triclinic WTmO<sub>4</sub>Cl (space group P-1, #2), (110) slab, O-terminated, with Cl and W beneath, from the bulk band edges | DFT (r2SCAN) (remark: 4f levels left out) | E<sub>vac</sub> − E<sub>VBM</sub>: 8.58 eV
Na2MgCl4 (space group Pbam), (100) surface, ending in Cl over Cl and Na, from the bulk band edges | DFT (r2SCAN) | E<sub>vac</sub> − E<sub>VBM</sub>: 7.82 eV
monoclinic SnZrF<sub>6</sub> (space group P2/c, #13), (010) slab, Sn-terminated, with 2 F beneath, from the bulk band edges | r²SCAN+rVV10 | E<sub>vac</sub> − E<sub>VBM</sub>: 6.32 eV
triclinic CuSb<sub>6</sub>O<sub>16</sub>S<sub>2</sub> (space group P-1, #2), (001) slab, O-terminated, with O and S beneath, from the bulk band edges | r²SCAN+rVV10 | E<sub>vac</sub> − E<sub>VBM</sub>: 7.15 eV